{"formula": "zirconium telluride Zr25Te48", "sg": "P3", "case": "(0001) surface plane, slab: large", "xc": "RPBE", "remark": "relaxed again to a c axis 6% longer than its try's", "adsorption energy of F by RPBE [eV]": 0.19}
{"formula": "Ir2Pd", "sg": "P-3m1", "case": "(0001) surface, slab: large", "xc": "RPBE", "adsorption energy of F by RPBE [eV]": 0.59}
{"formula": "Co7NiSi16", "sg": "Fm-3m", "case": "(111) surface, slab: large", "xc": "RPBE", "adsorption energy of F by RPBE [eV]": -0.91}